Calculated properties

tetragonal (P42/nmc) ZrO2 with Ce on 6.25% of the cation sites, clamped to the polar phase's (111) plane at +1% biaxial strain, in its own lowest orientation, one quasi-random Zr30Ce2O64 cell; r²SCAN (remark: the same calculation in r2SCAN+rVV10 missed its lab check); mean static permittivity (at fixed strain): 67.5; static permittivity normal to the film (at fixed strain, with its fourfold axis at about 55° to the film's normal): 41.5; lowest principal static permittivity (at fixed strain): 19.0; middle principal static permittivity (at fixed strain): 55.2; highest principal static permittivity (at fixed strain): 128.3
t-phase HfO2 (space group P42/nmc) with 6.25 cation% La and 6.25 cation% Ta, coherent with the (001) plane of the polar phase at -2% biaxial strain, in its own most stable orientation, one SQS supercell (Hf28La2Ta2O64); GGA-PBEsol (remark: the same calculation in r2SCAN+rVV10 missed its lab check; the tetragonal cell is distorted, and is tetragonal only on average); mean static permittivity (at fixed strain): 27.8; static permittivity normal to the film (at fixed strain, with its fourfold axis along the film's normal): 19.6; lowest principal static permittivity (at fixed strain): 19.5; middle principal static permittivity (at fixed strain): 30.1; highest principal static permittivity (at fixed strain): 33.7
tetragonal (P42/nmc) ZrO2 with Ge on 12.5% of the cation sites, with the dopants filling adjacent cation planes in turn, normal to the polar phase's c axis, stress-free, Zr28Ge4O64 cell; r2SCAN+rVV10 (remark: this method missed its lab check); mean static permittivity (at fixed strain): 34.2; lowest principal static permittivity (at fixed strain): 19.0; middle principal static permittivity (at fixed strain): 40.6; highest principal static permittivity (at fixed strain): 43.0
ZrO2 in the tetragonal P42/nmc structure with Al replacing 6.25% of the cations, charge-balanced by vacancies on 1.56% of the O sites, coherent with the (111) plane of the polar phase at +3% biaxial strain, in its own most stable orientation, one SQS supercell (Zr30Al2O63); GGA-PBEsol (remark: the same calculation in r2SCAN+rVV10 missed its lab check; the tetragonal cell is distorted, and is tetragonal only on average); mean static permittivity (at fixed strain): 41.2; static permittivity normal to the film (at fixed strain, with its fourfold axis at about 55° to the film's normal): 30.2; lowest principal static permittivity (at fixed strain): 20.3; middle principal static permittivity (at fixed strain): 35.5; highest principal static permittivity (at fixed strain): 67.7
polar orthorhombic (Pca21) HfO2 with Ba on 3.12% of the cation sites and compensating vacancies on 1.56% of the O sites, (111) film at -1% biaxial strain, one quasi-random Hf31BaO63 cell; r²SCAN (remark: not checked against measurements); mean static permittivity (at fixed strain): 21.3; static permittivity normal to the film (at fixed strain): 22.3; mean optical permittivity: 4.69; static permittivity along the long axis a (at fixed strain): 19.2; static permittivity along b (at fixed strain): 22.3; static permittivity along the polar axis c (at fixed strain): 22.3
ZrO2:(La,Ta) in the polar Pca2₁ phase, on 6.25% and 6.25% of cation sites respectively, (001) film, in-plane biaxial strain +2%, a single quasi-random Zr28La2Ta2O64 configuration; GGA-PBEsol (remark: not checked against measurements); mean static permittivity (at fixed strain): 31.8; static permittivity normal to the film (at fixed strain): 32.7; mean optical permittivity: 5.51; static permittivity along the long axis a (at fixed strain): 25.1; static permittivity along b (at fixed strain): 37.7; static permittivity along the polar axis c (at fixed strain): 32.7
t-ZrO2 (space group P42/nmc) co-doped with 6.25% Ga and 6.25% Sc on cation sites plus 3.12% compensating V_O per O site, 0 GPa, Zr28Ga2Sc2O62 quasirandom supercell, single configuration; HSE (remark: the same calculation in r2SCAN+rVV10 missed its lab check); mean static permittivity (at fixed strain): 30.3; lowest principal static permittivity (at fixed strain): 26.0; middle principal static permittivity (at fixed strain): 31.3; highest principal static permittivity (at fixed strain): 33.7
P21/c monoclinic phase of HfO2 with Gd dopants at 6.25% of cation sites and charge-neutralizing O vacancies at 1.56% of sites, coherent with the (001) plane of the polar phase at +3% biaxial strain, in its own most stable orientation, one SQS supercell (Hf30Gd2O63); r2SCAN+rVV10 (remark: not checked against measurements); mean static permittivity (at fixed strain): 17.6; static permittivity normal to the film (at fixed strain, with its long axis in the film's plane and its twofold axis in the film's plane): 19.2; mean optical permittivity: 4.50; lowest principal static permittivity (at fixed strain): 15.2; middle principal static permittivity (at fixed strain): 18.2; highest principal static permittivity (at fixed strain): 19.3
t-phase Hf0.5Zr0.5O2 (P42/nmc) doped with 3.12% La (cation-site basis) and 1.56% F (anion-site basis), 0 GPa, Zr16Hf15LaO63F quasirandom supercell, single configuration; GGA-PBEsol (remark: the same calculation in r2SCAN+rVV10 missed its lab check; functionals disagree widely); mean static permittivity (at fixed strain): 65.9; lowest principal static permittivity (at fixed strain): 20.0; middle principal static permittivity (at fixed strain): 86.2; highest principal static permittivity (at fixed strain): 91.5
polar orthorhombic (Pca21) Hf0.5Zr0.5O2 with Ni on 6.25% of the cation sites and compensating vacancies on 3.12% of the O sites, stress-free, one quasi-random Hf15Zr15Ni2O62 cell; r²SCAN; mean static permittivity (at fixed strain): 23.4; static permittivity along the long axis a (at fixed strain): 20.1; static permittivity along b (at fixed strain): 24.3; static permittivity along the polar axis c (at fixed strain): 25.9
rutile TiO2 with 1 Zn for Ti and 2 Ta for Ti in 8 formula units, lowest arrangement found, stress-free, space group Imm2, the ideal rutile cell's axes a ≤ b, single domain at 0 K and fixed strain; r2SCAN+rVV10 with PBEsol's Born charges and ε∞ (remark: this method missed its lab check; functionals disagree on whether it's polar; the cell is polar, so this may be a frozen ferroelectric's response; undoped rutile TiO2 comes out much too soft); mean static permittivity: 182; static permittivity along a: 202; static permittivity along b: 202; static permittivity along c: 142
tetragonal (P42/nmc) Hf0.5Zr0.5O2 with Al on 12.5% of the cation sites and W on 6.25% of the cation sites, stress-free, one quasi-random Hf13Zr13Al4W2O64 cell; r²SCAN (remark: the same calculation in r2SCAN+rVV10 missed its lab check; the tetragonal cell is distorted, and is tetragonal only on average); mean static permittivity (at fixed strain): 32.1; lowest principal static permittivity (at fixed strain): 18.3; middle principal static permittivity (at fixed strain): 31.1; highest principal static permittivity (at fixed strain): 46.8
polar orthorhombic Hf0.5Zr0.5O2 with Ce substituting for 9.38% of the cations, 0 GPa, Zr15Hf14Ce3O64 quasirandom supercell, single configuration; DFT-LDA; mean static permittivity (at fixed strain): 25.0; static permittivity along the long axis a (at fixed strain): 21.7; static permittivity along b (at fixed strain): 26.7; static permittivity along the polar axis c (at fixed strain): 26.5
(Y, Al) co-substituted perovskite SrTiO3 (4 Y on Sr sites and 4 Al on Ti sites per 8 formula units), one quasi-random atomic arrangement, lattice vectors frozen at their stress-free values, symmetry P1, pseudo-cubic axes a, b, c from shortest to longest, one domain at 0 K; DFT-LDA (remark: the same calculation in r2SCAN+rVV10 missed its lab check; the cell is polar, so this may be a frozen ferroelectric's response; omits the quantum motion that keeps real SrTiO3 non-polar); mean static permittivity: 39.6; static permittivity along a: 42.3; static permittivity along b: 37.5; static permittivity along c: 39.0
P21/c monoclinic phase of ZrO2 with Al dopants at 12.5% of cation sites and charge-neutralizing O vacancies at 3.12% of sites, 0 GPa, Zr28Al4O62 quasirandom supercell, single configuration; DFT-LDA; mean static permittivity (at fixed strain): 18.9; lowest principal static permittivity (at fixed strain): 16.3; middle principal static permittivity (at fixed strain): 19.8; highest principal static permittivity (at fixed strain): 20.5
Hf0.5Zr0.5O2:(Gd,Nb) in the polar Pca2₁ phase, on 12.5% and 12.5% of cation sites respectively, 0 GPa, Hf12Zr12Gd4Nb4O64 quasirandom supercell, single configuration; DFT-LDA; mean static permittivity (at fixed strain): 25.4; static permittivity along the long axis a (at fixed strain): 22.1; static permittivity along b (at fixed strain): 28.0; static permittivity along the polar axis c (at fixed strain): 26.1
Hf0.25Zr0.75O2 in the tetragonal P42/nmc structure with Y replacing 12.5% of the cations, charge-balanced by vacancies on 3.12% of the O sites, 0 GPa, Zr21Hf7Y4O62 quasirandom supercell, single configuration; r2SCAN+rVV10 (remark: this method missed its lab check; the tetragonal cell is distorted, and is tetragonal only on average); mean static permittivity (at fixed strain): 33.0; lowest principal static permittivity (at fixed strain): 28.7; middle principal static permittivity (at fixed strain): 34.5; highest principal static permittivity (at fixed strain): 35.9
monoclinic (P21/c) ZrO2 with La on 12.5% of the cation sites, Ti on 6.25% of the cation sites and compensating vacancies on 3.12% of the O sites, stress-free, one quasi-random Zr26La4Ti2O62 cell; r2SCAN+rVV10; mean static permittivity (at fixed strain): 23.1; lowest principal static permittivity (at fixed strain): 18.7; middle principal static permittivity (at fixed strain): 24.5; highest principal static permittivity (at fixed strain): 26.0
LaScO3 with the perovskite structure, +1% biaxially strained (001) film, P21/m structure, pseudo-cubic axes a ≤ b, single-domain fixed-strain response at 0 K; DFT-LDA (remark: not checked against measurements); mean static permittivity: 31.6; static permittivity normal to the film: 28.5; static permittivity along a: 32.4; static permittivity along b: 33.9; static permittivity along c: 28.5
polar orthorhombic (Pca21) Hf0.5Zr0.5O2 with Zn on 3.12% of the cation sites and compensating vacancies on 1.56% of the O sites, stress-free, one quasi-random Zr16Hf15ZnO63 cell; r²SCAN; mean static permittivity (at fixed strain): 23.7; static permittivity along the long axis a (at fixed strain): 20.3; static permittivity along b (at fixed strain): 25.3; static permittivity along the polar axis c (at fixed strain): 25.5
t-phase ZrO2 (space group P42/nmc) with 12.5 cation% La and 12.5 cation% Ta, 0 GPa, Zr24La4Ta4O64 quasirandom supercell, single configuration; r²SCAN (remark: the same calculation in r2SCAN+rVV10 missed its lab check; the tetragonal cell is distorted, and is tetragonal only on average); mean static permittivity (at fixed strain): 44.9; lowest principal static permittivity (at fixed strain): 25.1; middle principal static permittivity (at fixed strain): 45.2; highest principal static permittivity (at fixed strain): 64.4
polar orthorhombic (Pca21) ZrO2 with Er on 12.5% of the cation sites and compensating vacancies on 3.12% of the O sites, 0 GPa, Zr28Er4O62 quasirandom supercell, single configuration; DFT-LDA (remark: a more distorted form of the stress-free polar phase is lower); mean static permittivity (at fixed strain): 26.3; static permittivity along the long axis a (at fixed strain): 20.5; static permittivity along b (at fixed strain): 25.2; static permittivity along the polar axis c (at fixed strain): 33.3
(Mg, Ta) co-doped anatase TiO2 (1 Mg_Ti + 2 Ta_Ti in 16 f.u.), lowest-energy configuration found, relaxed to zero stress, space group P-4m2, parent anatase axes with a ≤ b, single domain at 0 K and constant strain; r2SCAN+rVV10 with PBEsol's Born charges and ε∞ (remark: this method missed its lab check); mean static permittivity: 44.7; static permittivity along a: 55.4; static permittivity along b: 55.4; static permittivity along c: 23.2
Ca-substituted perovskite SrTiO3 (4 Ca on Sr sites per 8 formula units), one quasi-random cell, (001) film at -1% biaxial strain, space group Pm, pseudocubic axes a ≤ b, single domain at 0 K and fixed strain; GGA-PBEsol (remark: the same calculation in r2SCAN+rVV10 missed its lab check; the perovskite cell's tilts and polarity may come from its cation order; for one orientation of the dopants; the cell is polar, so this may be a frozen ferroelectric's response; omits the quantum motion that keeps real SrTiO3 non-polar); mean static permittivity: 156; static permittivity normal to the film: 59.1; static permittivity along a: 184; static permittivity along b: 224; static permittivity along c: 59.1